DFT results

Within r²SCAN on HSE06 geometries, interstitial H in monoclinic ZrO2 (space group P21/c) (charge 0, spin 1/2, about C1 symmetry, nucleus: Zr with 7 O at 2.05 to 2.30 Å, 5.71 Å from the atom with the most spin) (remark: hardly checked against measurements for such a metal; this charge is never the stable one; the orbital term is left out, and may be large; the isotropic part lacks core polarization; in a test radical the isotropic part was over 25% off the all-electron value) is found to have a b(⁹¹Zr) (axial hf coupling, A∥ = a + 2b) of 0.45 MHz. Within DD-PBE0 on HSE06 geometries, a silicon-on-hafnium substitution in monoclinic HfZrO4 (HZO) (space group No. 7) (polar orthorhombic phase, Hf and Zr in alternate (001) planes, charge -1, spin 1/2, about C1 symmetry, nucleus: Zr with 7 O at 2.09 to 2.29 Å, 3.34 Å from the atom with the most spin) (remark: the isotropic part lacks core polarization) is found to have a b(⁹¹Zr) (axial hf coupling, A∥ = a + 2b) of -0.76 MHz.